NaGaSiTe4 (space group No. 82) | HSE | calculated band gap: 0.94 eV